DFT results

Task: estimate the r2SCAN on r2SCAN+rVV10 geometries result for a freestanding TiO$_2$ thin film with (001) surfaces and 7 cation layers derived from the orthorhombic α-PbO$_2$-type structure (Pbcn) (indexed with a = 4.5 Å, b = 5.5 Å, c = 4.9 Å, no adsorbates) (remark: not checked against measurements).
Answer: γ$_{surf}$ (mean of both faces) 1.32 J/m^2 and abs(E$_{vac}$(top face) − E$_{vac}$(bottom face)) 0.00 eV

Task: estimate the CCSD(T)//ωB97X-D3(BJ) result for the gas-phase dissociative electron attachment e⁻ + SiFCl3 → SiFCl2⁻ + Cl (remark: not checked against measurements).
Answer: E$_{th}$ (thermochemical, 0 K) 2.03 eV

Task: estimate the LAK on r2SCAN geometries result for an O atom (bonded to 1 In, 1 Ga and 2 Zn; 3.65 Å from the defect) at an O vacancy (charge 0; the missing O was bonded to 2 Ga and 1 Zn; nearest metals Ga at 1.3 Å, Ga at 1.3 Å, Zn at 3.0 Å, Zn at 3.0 Å and Zn at 3.5 Å) in amorphous In-Ga-Zn oxide (In:Ga:Zn = 1:3:6) (remark: such values missed their lab check; a learned potential made the glass; includes a lasting rearrangement of the glass; the sign means little, as η is near 1).
Answer: C_Q(¹⁷O) 2.16 MHz

Q: What does rev-vdW-DF2//r2SCAN+rVV10 give for an inhibitor layer of acetic acid (bound by AcOH → C2H3O2* + ½ H2) on clean Co(0001) (1.47 nm² supercell) (remark: r2SCAN+rVV10 missed its lab check on layers' densities and losses)?
A: The incremental reaction energy per molecule from 4.8 to 5.4 molecules per nm² is -1.03 eV, the incremental reaction energy per molecule from 5.4 to 6.1 molecules per nm² is -0.84 eV, the incremental reaction energy per molecule from 6.1 to 6.8 molecules per nm² is -0.23 eV and the incremental reaction energy per molecule from 6.8 to 7.5 molecules per nm² is 0.04 eV.

Task: estimate the PBEsol (partly with r2SCAN force constants) + T-matrix and Boltzmann transport result for W on B's site in BN (F-43m) (neutral, 1 unpaired electron, 1e20 defects/cm³) (remark: the same calculation in r2SCAN missed its lab check; leaves out scattering by the defect's spin or reorientation; from a small supercell, whose images affect the defect strongly; the force constants are rough; sensitive to a small gap between the defect's levels).
Answer: decrease in the lattice contribution to the thermal conductivity at room temperature 70 % and defect-induced thermal resistivity at room temperature 2.6 m K/kW

Q: What does r2SCAN+rVV10 give for a Cl atom (bonded to Ge of the surface) of reacted SOCl2 (split into ClOS (on Si) and Cl (on Ge)) on Si0.5Ge0.5(100)-(2×1), with one H on each dimer atom (coverage 0.82 per nm²) (remark: one random arrangement of the alloy; other products may be lower)?
A: The Cl(adsorbate)-Ge(surface) bond distance is 2.19 Å and the vertical distance above the highest heavy atom of the adsorbate-free surface is 2.1 Å.

Task: estimate the optB88-vdW//r2SCAN+rVV10 result for the reaction Ru(EtCp)2 → C14H17Ru* + H* (by C-H scission; Ru(EtCp)2 = bis(ethylcyclopentadienyl)ruthenium) at a full inhibitor layer of pyridine (bound by pyridine → C5H4N* + ½ H2; 4.7 per nm²) on bare Cu(111) (1.48 nm² cell) (remark: not checked against measurements; the inhibitors move aside, over an unknown barrier).
Answer: ΔE$_{TS}$ (vs. separated reactants) 1.98 eV, energy barrier with respect to the adsorbed state 2.74 eV, ΔE$_{TS}$, inhibited minus uninhibited surface, each at its best site 1.81 eV and energy change of reaction from isolated reactants to adsorbed products 1.53 eV

Task: estimate the HSE06 on r2SCAN+rVV10 geometries result for t-phase Hf$_{0.5}$Zr$_{0.5}$O$_2$ (P42/nmc) with 6.25% Cd (cation-site basis) and 3.12% compensating O vacancies (O-site basis) (σ = 0, single SQS configuration, Hf$_{15}$Zr$_{15}$Cd$_2$O$_{62}$) (remark: not checked against measurements; the tetragonal cell is distorted, and is tetragonal only on average).
Answer: top of the occupied states relative to that of the polar Pca2_1 phase, anion-aligned -0.10 eV and CBM relative to the polar Pca21 phase's CBM, anion-aligned 0.45 eV

Q: What does r2SCAN give for O vacancy with added F near the amorphous HfO$_2$/amorphous SiO$_2$ interface (d$_{int}$ = 0.3 Å (in a-HfO$_2$, from interface #1)) (remark: one site in one model; a metastable level in HSE06; its depth differs with its charge; the same calculation in HSE06 missed its lab check)?
A: The ε(+1/0) − E$_{VBM}$, a-HfO$_2$ is 4.03 eV.

Task: estimate the r2SCAN result for interstitial C next to interstitial H in C (Fd-3m) (charge +1, Cs symmetry, local vibrational mode: the 5th highest of 6 found about its light atoms, mostly of atoms other than the defect's H and C).
Answer: squared amplitude of the mode's normalized mass-weighted eigenvector on one C atom 1.30 Å from the defect's C 0.43, mode kinetic energy fraction on the larger contributor of 2 nearby C atoms 0.31, fractional contribution of a nearby carbon atom to the kinetic energy of the mode (lesser of 2 such contributions) 0.13, mode kinetic energy fraction on the defect H 0.04 and mode kinetic energy fraction on the defect C 0.02

Q: What does r2SCAN give for AuAl2 (Fm-3m) (fluorite-type structure, in tension along [111], other stresses relaxed)?
A: The transverse strain ε_[1$\bar{1}$0] under an applied tensile strain of 15% is -3.9 %, the transverse strain ε_[1$\bar{1}$0] under an applied tensile strain of 17.5% is -4.5 %, the transverse strain ε_[1$\bar{1}$0] under an applied tensile strain of 20% is -4.9 %, the transverse strain ε_[1$\bar{1}$0] under an applied tensile strain of 22.5% is -5.2 %, the transverse strain ε_[1$\bar{1}$0] under an applied tensile strain of 25% is -5.6 % and the transverse strain ε_[1$\bar{1}$0] under an applied tensile strain of 27.5% is -6.1 %.

Task: estimate the r2SCAN+rVV10 result for the band of the bend of NH bonded to two Si (mixed with the torsion of NH2 bonded to Si; the 4th highest in wavenumber of 4 such; one mode per cell) at the reacting site before the step N-HfCl3* + NH3 → N-HfCl2(NH2)* + HCl (earlier: HfCl4 binds at N-H and loses Cl as HCl) on β-Si$_3$N$_4$(0001) covered with NH$_2$ (6.0 nm⁻²) and NH (6.0 nm⁻²) (cell area 1.5 nm²) (remark: such values missed their lab check in r2SCAN+rVV10).
Answer: band position (harmonic approximation) 692 cm-1 and harmonic frequency ω of the deuterated analog (D for H) 492 cm-1

Task: estimate the r2SCAN result for a Ga atom (bonded to 5 O; 3.82 Å from the defect) at interstitial H (charge -1; as H on metal; nearest metals Zn at 1.7 Å, In at 2.1 Å, Zn at 2.9 Å, Ga at 3.0 Å and In at 3.2 Å) in InGaZnO$_4$ (amorphous) (remark: such values missed their lab check; a learned potential made the glass; usually not the lowest form at this charge; includes a lasting rearrangement of the glass).
Answer: ⁷¹Ga quadrupole coupling constant (C_Q) -6.9 MHz and EFG asymmetry parameter η 0.66

Task: estimate the r2SCAN result for an O atom (bonded to 3 Ga at 1.85 to 2.01 Å) (the lower in coupling of 2 such) in Ga$_2$O$_3$ (amorphous) (defect-free, melt-quenched sample 2) (remark: such values missed their lab check; a learned potential made the glass; the sign means little, as η is near 1).
Answer: C_Q(¹⁷O) 3.81 MHz and EFG asymmetry parameter η 1

Q: What does optB86b-vdW give for a bilayer of α-In2Se3 (fourfold side up) on α-In2Se3 (fourfold side down) in AbBcA BaCcB stacking (at +4% biaxial strain, sites lettered from the bottom, anions in capitals) (remark: not checked against measurements; rough, as the gap is nearly or fully closed; sensitive to the choice of valence shells)?
A: The vdW gap d$_{vdW}$ (atomic plane to atomic plane) is 2.803 Å.

Task: estimate the r2SCAN-D4/SMD//B3LYP-D4 result for Si–Si bond scission by HF$_2$⁻ in water for the silicon model cluster SiH(SiH$_3$)(OH)–SiH$_3$ (extra explicit waters: 3, etchant: 1 M, mechanism: associative) (remark: this method missed its lab check; the change with temperature is unreliable).
Answer: per-bond log10 TST rate (rate in s⁻¹) for 1 M etchant at T = 80 °C 2.5

Task: estimate the LC-ωPBE-D3(BJ)/SMD//B3LYP-D4 with no outer waters result for [Mn(H$_2$O)$_6$]²⁺ + C$_2$H$_4$NO$_2$⁻ = [Mn(C$_2$H$_4$NO$_2$)(H$_2$O)$_4$]⁺ + 2 H$_2$O (aqueous) (ligand, in any protonation state: glycinate) (remark: the same calculation in ωB97M-V/SMD missed its lab check; the method's mean absolute error on like measurements is 8.8 log units).
Answer: log K for binding at 25 °C 11.9

Task: estimate the r2SCAN ΔSCF on r2SCAN+rVV10 geometries result for an O atom (bonded to O of the surface; accepting 2 H bonds from O) of adsorbed atomic O on hydroxylated alpha-phase Al$_2$O$_3$ (0001) with 15.3 × 10¹⁴ bridging OH groups per cm² (areal coverage of 0.73 per square nanometer) (remark: not checked against measurements; less sure, as electrons probably drifted into a level that the hole pulls down).
Answer: ΔE$_B$(O 1s) relative to O bound to 2 H in H$_2$O(g) -4.84 eV and final-state contribution to the O 1s core-level shift relative to O bonded to 2 H in gas-phase H$_2$O -3.38 eV

Task: estimate the RPBE//rev-vdW-DF2 result for the CH$_3$NC(CH$_2$)NCH$_2$* + O* → CH$_3$NC(CH$_2$)NCH* + OH* step on the (10$\bar{1}$1) surface of Ru.
Answer: reaction barrier referenced to the separately adsorbed reactants 1.51 eV

Task: estimate the rev-vdW-DF2 result for the CH$_3$CHCH$_2$/Rh(211) adsorption system.
Answer: change in zero-point vibrational energy (ZPVE) upon adsorption 0.01 eV, Bader charge on the adsorbate (net) -0.08 e, adsorbate-induced work function change, one adsorbate per 1.07 nm² -0.52 eV and largest harmonic frequency of the adsorbed species 3063 cm-1

Q: What does PBEsol give for the point defect $\mathrm{Co_{Au}}$ in face-centered cubic gold (remark: this method missed its lab check)?
A: The relaxation volume is -5.1 Å³, the strain derivative of the formation energy under tensile biaxial strain in the (111) plane is 35 meV/% and the dE_f/dε (uniaxial stress ∥ [100], tensile ε > 0) is 4 meV/%.

Q: What does rev-vdW-DF2 give for the reaction Al(C2H5)(EtCp)* → Al(EtCp)* + C2H5* on Al/Co-terminated CoAl(110) (remark: this method missed its lab check; the program warned about an electronic state)?
A: The E$_a$ from the adsorbed reactant is 1.24 eV.

Q: What does r2SCAN+rVV10 give for AlCl₃ adsorbed on α-cristobalite SiO₂(101) with 4.9 F per nm² (coverage 0.61 × 10¹⁴ cm⁻², molecular state)?
A: The surface deformation energy is 0.14 eV, the deformation energy of the adsorbate is 0.16 eV, the interaction energy of adsorbate and substrate frozen in their adsorbed geometries is -1.03 eV, the E$_c$^nl contribution to E$_{ads}$ is -0.27 eV, the adsorption-induced change in zero-point energy is 0.02 eV and the highest adsorbate harmonic frequency is 605 cm-1.

Task: estimate the LDA result for t-phase Hf$_{0.5}$Zr$_{0.5}$O$_2$ (P42/nmc) with 3.12% Ba (cation-site basis) and 1.56% compensating O vacancies (O-site basis) (film constrained in plane to the (111) net of the polar phase, biaxially strained by -3%, own lowest-energy orientation, alloy modeled by one Zr$_{16}$Hf$_{15}$BaO$_{63}$ SQS) (remark: not checked against measurements; the tetragonal cell is distorted, and is tetragonal only on average).
Answer: computed electronic band gap (counting any defect levels) 3.95 eV

Q: What does ωB97M-V/SMD//B3LYP-D4 give for the aqueous cleavage of the Si-Si bond of SiH(GeH3)(SiH3)-SiH3 (a cluster model of SiGe) by OH⁻ (3 further explicit waters, etchant at 1 mol/L, associative path) (remark: this method missed its lab check; in ωB97M-V/SMD it lies below a neighboring minimum, so is no barrier from that side)?
A: The TS3 free energy referenced to the free reactants (H transfer, 25 °C) is 43.0 kJ mol⁻¹.

Task: estimate the ωB97M-V/SMD//B3LYP-D4 result for HF$_2$⁻-induced splitting of GeHF$_2$-SiH$_3$ (SiGe model cluster) at its Ge–Si bond under aqueous conditions (extra explicit waters: 3, etchant: 1 M, mechanism: associative) (remark: this method missed its lab check; no saddle was found, so a constrained structure stands in for it).
Answer: G(TS1) − G(separated reactants) for Ge–F bond formation with H transfer at 25 °C 29.1 kJ mol⁻¹

Task: estimate the HSE06 on r2SCAN geometries result for an O atom (bonded to 2 In and 1 Ga at 1.85 to 2.14 Å) in amorphous multicomponent oxide with In, Ga and Zn cations in a mole ratio of 2:1:1 (defect-free, melt-quenched sample 3) (remark: such values missed their lab check; a learned potential made the glass).
Answer: C_Q(¹⁷O) 4.51 MHz

Q: What does r2SCAN give for an O vacancy (charge +1; the missing O was bonded to 2 In and 2 Ga; nearest metals Ga at 1.8 Å, Ga at 2.1 Å, In at 2.2 Å, In at 2.5 Å and Zn at 3.3 Å) in amorphous multicomponent oxide with In, Ga and Zn cations in a mole ratio of 2:3:1 (remark: not checked against measurements; a learned potential made the glass; this form is never the stable one in HSE06)?
A: The rms EPR linewidth ΔB$_{rms}$ (whole pattern, In, Ga and H hyperfine structure) is 96.2 mT, the residual In, Ga and H hyperfine-induced ESR width without the dominant nucleus (SD of the full spectrum about its centre) is 32.0 mT and the spin delocalization (participation ratio, fraction of the ~170-atom cell) is 0.042.

Task: estimate the r2SCAN result for an N vacancy near the interface of Si3N4 on the polar faces of GaN (3.7 Å into the amorphous Si3N4 from interface 1, the Ga face, (0001), of GaN against Si3N4, at a site bonded to 3 Si) (remark: one site in one model; the defect moves or rebonds away from this site; includes a wider rearrangement of the stack; not converged with the cell's size; the same calculation in HSE06 missed its lab check).
Answer: effective U for charge state 0 -0.22 eV

Task: estimate the ωB97M-V//ωB97X-D3(BJ) result for the gas-phase DEA process e⁻ + Si(NH$_2$) → Si + NH$_2$⁻ (remark: not checked against measurements).
Answer: E$_{th}$ (thermochemical, 0 K) 3.76 eV

Q: What does transition-state theory with Eckart tunneling on CCSD(T)//ωB97X-D3(BJ) give for vapor-phase HI addition to MoOCl$_4$ producing Mo(OH)Cl$_4$I (remark: not checked against measurements; may be far slower at low pressure; its basis overbinds saddles with such heavy atoms, so the barrier is probably too low)?
A: The log10 of the high-pressure-limit rate constant (cm³ molecule⁻¹ s⁻¹) at 100 °C is -28.6, the log10 of the high-pressure-limit rate constant (cm³ molecule⁻¹ s⁻¹) at 200 °C is -25.4, the log10 of the high-pressure-limit rate constant (cm³ molecule⁻¹ s⁻¹) at 300 °C is -23.3 and the log10 of the high-pressure-limit rate constant (cm³ molecule⁻¹ s⁻¹) at 400 °C is -21.8.

Task: estimate the r2SCAN on HSE06 geometries result for the point defect $\mathrm{v_{Zn}}$ in wurtzite zinc oxide (P6$_3$mc) (charge +1, spin 3/2, about C3v symmetry, nucleus: Zn with 4 O at 1.94 to 2.01 Å, 2.01 Å from the atom with the most spin, mean of 3 alike) (remark: the isotropic part lacks core polarization).
Answer: isotropic hyperfine coupling constant of ⁶⁷Zn -7.29 MHz and axial hyperfine parameter b(⁶⁷Zn) (where A∥ = a + 2b) 0.92 MHz